Computed values

With r2SCAN on r2SCAN+rVV10 geometries, we obtain for a surface Ta atom (bonded to 10 Ta, and to B of the adsorbate; level with the adsorbate-free surface's top heavy atom) beside the adsorbed product of the step BCl3 → BCl2* + Cl* on bare Ta(110) (coverage 0.81 per nm²) (remark: the product may have lower forms) a Bader charge of Ta (ground state) of 0.33 e and a Bader charge of Ta (with the core hole, counting its charge) of -0.41 e.